Simulation summary

α-cristobalite SiO2(101) with a single-silanol density of 4.9 nm⁻², band of the Si-O stretch of O bonded to Si and Y (the higher in wavenumber of 2 such; one mode per cell) at the reacting site after the step Y-O-H* + HfCl4 → Y-O-HfCl3* + HCl (earlier: YCp3 binds at O-H and loses Cp as CpH, then H2O replaces the grafted group's Cp with OH, releasing CpH (twice)), 1.6 nm² surface cell by r²SCAN+rVV10 (remark: one OH had gained or lost an atom beforehand, which the equation doesn't show; the product may have lower forms) → d_avg of the bonds involved in the stretching mode 1.584 Å, bond-projected interatomic force constant in Cartesian coordinates 32.2 eV/Å², fraction of the band's vibrational character from the assigned motion 79 %
otherwise H-terminated Si(111), band of the Si-Si stretch of SiH3 bonded to Si (mixed with the motion of the slab's own bonds; 2 modes per cell) at the reacting site after the step Si2H6(g) → SiH3* + SiH3* (at two neighbouring top atoms (bare Si and bare Si)), 1.2 nm² surface cell by r²SCAN+rVV10 (remark: the product may have lower forms) → d_avg of the bonds involved in the stretching mode 2.346 Å, bond-projected interatomic force constant in Cartesian coordinates 8.7 eV/Å²